PBEsol gives W2MoSi6 (C222, No. 21) (at 5 GPa) a cell parameter a of 4.543 Å, a lattice parameter b of 7.877 Å, a unit cell dimension c of 6.551 Å, a mass density of 8.956 g/cm³, an average nearest-neighbor distance of 2.539 Å and a minimum first-shell coordination distance d_min of W of 2.555 Å.

PBE gives ScV2Ru5B2 (Cmmm, No. 65) a cell parameter a of 13.08 Å, a lattice parameter b of 13.09 Å and a unit cell dimension c of 2.974 Å.

PBEsol gives lithium metaniobate (P2_1/c, No. 14) (-1.5% uniaxial strain along [100]) a cell parameter a of 6.106 Å, a lattice parameter b of 8.227 Å, a unit cell dimension c of 9.441 Å, a mass density of 4.141 g/cm³, an average nearest-neighbor distance of 1.901 Å and a minimum first-shell coordination distance d_min of Li of 1.894 Å. When unstrained LiNbO3 (R3c) is measured, the density is 4.635 g/cm³ (single crystal, near-stoichiometric composition).

r2SCAN predicts that ordered Sn0.25Ge0.75 (P-6m2, No. 187) has a cell parameter a of 4.173 Å, a unit cell dimension c of 13.69 Å, a mass density of 5.413 g/cm³, an average nearest-neighbor distance of 2.497 Å, a minimum first-shell coordination distance d_min of Sn of 2.596 Å and a longest Sn bond length in the first coordination shell of 2.837 Å.

r2SCAN predicts that WMo2Al (Ama2) has a cell parameter a of 4.934 Å, a lattice parameter b of 7.029 Å, a unit cell dimension c of 7.030 Å, a mass density of 10.97 g/cm³, an average nearest-neighbor distance of 2.548 Å and a minimum first-shell coordination distance d_min of Al of 2.759 Å.

PBEsol predicts that AlBiFe2O6 (R3, No. 146) (-1.5% uniaxial strain along [0001]) has a cell parameter a of 5.219 Å, a unit cell dimension c of 13.65 Å, a mass density of 6.865 g/cm³, an average nearest-neighbor distance of 1.964 Å, a minimum first-shell coordination distance d_min of O of 1.909 Å and a longest O bond length in the first coordination shell of 2.124 Å.

PBEsol gives Cd3In2GeO8 (Cm) a cell parameter a of 18.09 Å, a lattice parameter b of 3.372 Å, a unit cell dimension c of 6.230 Å, a mass density of 6.753 g/cm³, an average nearest-neighbor distance of 2.039 Å and a β (conventional cell) of 96.64 degrees.

LDA predicts that Ba2ZrSnO6 (P4/mmm, No. 123) has a cell parameter a of 5.796 Å, a unit cell dimension c of 4.129 Å, a mass density of 6.950 g/cm³ and an average nearest-neighbor distance of 2.218 Å.